| Compound | Symmetry | Case | Method | Remark | Result |
|---|---|---|---|---|---|
| TlInCl3 | R3, rhombohedral | - | SevenNet-0 (machine-learned potential) | - | bulk modulus B0 20 GPa |
| PdAuIn2 | P4/mmm, tetragonal | P = 10 GPa | HSE06 | - | cell volume per atom 17.3 Å³/atom |
| Ba2PtO4 | Cmmm, orthorhombic | - | PBEsol | doubtful: the gap is so narrow that the bands may be inverted | reciprocal of the direction-averaged inverse hole effective mass 1.103 m0 |
| CaZn3SeTe3 | R3m, rhombohedral | (0001) biaxial strain, ε = +0.8% | HSEsol | - | calculated Eg 2.06 eV |
| Cs3Au3P2 | R-3m | - | PET-OMat-S (machine-learned potential) | - | minimum optical phonon frequency ω_min at the Γ point (imaginary modes negative) 28.91 cm^-1 |
| SnO2 | Pbca | +1% biaxial strain in the (001) plane | SevenNet-l3i5 (machine-learned potential) | - | minimum optical phonon frequency ω_min at the Γ point (imaginary modes negative) 62.58 cm^-1 |
| K6Au2IBr3 | C2, monoclinic | - | PBEsol | - | cell volume per atom 36.9 Å³/atom |
| ζ′-Au5Sn | - | uniaxial [0001] strain of +1.5% | LDA | without LO-TO splitting | highest phonon wavenumber at q = 0 (without LO–TO splitting) 155 cm^-1 |
| KTlPbI4 | Cm, monoclinic | - | PBEsol | - | mean clamped-ion dielectric constant 5.507; mean long-wavelength refractive index 2.347 |
| AgCoB | P4/nmm | - | LDA | - | cell volume per atom 10.8 Å³/atom |
| SrScRu2Ge2 | P4mm, tetragonal | - | r2SCAN | - | resistivity ρ at 300 K 82.0 μΩ cm |
| NbPtCu4 | F-43m, cubic | - | MACE-MPA-0 (machine-learned potential) | - | longitudinal wave velocity of the polycrystalline aggregate 5.196 km s⁻¹; polycrystalline transverse sound velocity 2.677 km s⁻¹; θD from elastic constants 379.1 K |